Simulation summary

r2SCAN run on CoZn13 in contact with α-Ga2O3(0001) finished: interfacial energy γ = 1.03 J/m^2
r2SCAN with hybrid band edges run on Al0.5Ge0.5O1.5N0.17 gate dielectric on GaN (remark: a learned potential made the glass) finished: valence band discontinuity (barrier for holes) = 1.073 eV
r2SCAN run on Nb6C5 in contact with AlGaN2(000-1) finished: interfacial energy γ = -0.78 J/m^2
r2SCAN+rVV10 with HSE06 band edges run on R3m MoS2(0001) on F-43m ZnSe(110) finished: E_v(MoS2) - E_v(ZnSe) = 0.42 eV, E_c(MoS2) - E_c(ZnSe) = -0.51 eV
r2SCAN+rVV10 run on R-3c Ba3W2O9(11-20) deposited on Cmcm InI(010) finished: interface separation energy = 0.46 J/m^2, shortest film–substrate distance = 2.38 angstrom, interface dipole = -1.64 eV
r2SCAN+rVV10 run on P41212 SiO2(001) deposited on Fm-3m Ni(100) (remark: an idealized interface; this method failed its lab check) finished: inverse interface capacitance 1/C_i (ions frozen) = -3.1 m²/F, extra SiO₂-equivalent thickness with electronic screening only = -1.1 angstrom
r2SCAN+rVV10 run on Pm-3m ScRh3(110) deposited on I-42d ZnGeAs2(110) finished: shortest film–substrate distance = 2.32 angstrom, interface dipole = -0.40 eV
r2SCAN+rVV10 run on Pm-3m PrCd(100) deposited on R-3m NaLuS2(10-14) finished: shortest film–substrate distance = 2.84 angstrom, interface dipole = 0.07 eV